Computed values

At the r2SCAN level, the (001) surface of intermetallic Pd3Zn5 (Cmmm) (Pd2Zn2 termination above PdZn3 and, on the other side, PdZn3 termination above Pd2Zn2) shows a mean E_surf of 1.39 J/m² and an isotropic part of the mean tensile surface stress of 1.9 N/m.
According to r2SCAN, the (010) surface of Zr3NiIr2GaAl2 (Amm2) (Ir termination above Zr and, on the other side, Al termination above ZrNiGa) has a mean E_surf of 2.14 J/m² and an isotropic part of the mean tensile surface stress of 0.8 N/m.
At the r2SCAN level, the (111) surface of MgAg2In (Fm-3m) (ending in In over Ag and, on the other side, ending in Ag over Mg) shows a mean E_surf of 1.04 J/m² and an isotropic part of the mean tensile surface stress of 0.9 N/m.
According to r2SCAN, the (101) surface of hafnium vanadium germanide (HfVGe) (P4/nmm) (half a plane of Hf termination above Hf and, on the other side, half a plane of Hf termination above V) has a mean E_surf of 2.65 J/m² and an isotropic part of the mean tensile surface stress of 0.5 N/m.